compound  space group  case  theory  remark  result
PtNiGeSi  Pmm2  at 7.5 GPa  HSE06 hybrid DFT  -  density of states within about 0.2 eV of the Fermi energy 0.170 states/eV per atom; avg. Fermi velocity v$_F$ 7.943 10⁵ m/s
Au$_2$Cu$_2$SnSb  I4mm  -  r²SCAN-L  -  density of states within about 0.2 eV of the Fermi energy 0.306 states/eV per atom
D019 Ti$_3$In  P6$_3$/mmc  -  r2SCAN meta-GGA  -  density of states within about 0.2 eV of the Fermi energy 0.833 states/eV per atom
tetragonal YSi$_2$  -  -  MVS  -  density of states within about 0.2 eV of the Fermi energy 0.391 states/eV per atom
CuRhPt$_2$Al$_4$  P4mm  -  HSE06 hybrid DFT  -  density of states within about 0.2 eV of the Fermi energy 0.285 states/eV per atom
Ta$_3$NbW$_2$C$_3$  P3m1  -  rev-vdW-DF2  -  density of states within about 0.2 eV of the Fermi energy 0.351 states/eV per atom
In$_2$Ga$_2$N$_3$As  Pmm2  +2.4% (010) biaxial strain  HSE06 hybrid DFT  -  density of states within about 0.2 eV of the Fermi energy 0.076 states/eV per atom; strain energy 12.94 meV atom⁻¹; ⟨σ$_∥$⟩ (tension positive) 5.391 GPa
Ca3Al4Cd2  P-62m  -  PBEsol+SOC  doubtful  density of states within about 0.2 eV of the Fermi energy 0.453 states/eV per atom